Simulation summary

a MgCaSrP2(110) slab [Cmc21] (8.2 Å thick film) was studied in TASK, where its ionisation energy equals 2.83 eV.